PBE gives Zn$_2$MgTe$_3$ in P3m1, no. 156 a K$_0$ of 39 GPa. PBEsol predicts that alpha-cobalt in P6$_3$/mmc, no. 194 has a K$_0$ of 247 GPa. Experiment gives it a bulk modulus of 199 GPa. PBE+D3(BJ) predicts that InBPAs in R3m has a K$_0$ of 80 GPa. SevenNet-0 (machine-learned potential) predicts that NbTiPb$_2$O$_6$ in P4/mmm, no. 123 has a K$_0$ of 167 GPa. PBEsol gives scandium tantalate in I$\bar{4}$m2, no. 119 a K$_0$ of 177 GPa. PBE predicts that vanadium monoboride in Fm$\bar{3}$m, no. 225 has a K$_0$ of 233 GPa. PBEsol gives MgScGaSnN4 in Pm a K$_0$ of 142 GPa. GFN1-xTB (tight binding) predicts that ScIn$_5$N$_6$ in P31m, no. 157 has a K$_0$ of 80 GPa. MACE-MPA-0 (machine-learned potential) gives Bi2FeScO6 in R3 a K$_0$ of 107 GPa. MACE-MPA-0 (machine-learned potential) gives V$_2$TaN$_3$ in Cm, no. 8 a K$_0$ of 291 GPa. PBE+D3(BJ) predicts that GaAlAsSb in R3m has a K$_0$ of 60 GPa. MACE-MPA-0 (machine-learned potential) gives Rh$_6$ScAsP$_3$ in P$\bar{6}$, no. 174 a K$_0$ of 181 GPa.